Computed values

| crystal | symmetry | method | remark | ΔE_mix vs. C2/m Ti6C3N2 and C2/m Ti6Si3N2 [meV/atom] |
|---|---|---|---|---|
| monoclinic Ti6Si2CN2 | C2, no. 5 | r2SCAN meta-GGA | doubtful: the cell and its end members may not have kept one structure | 221.4 |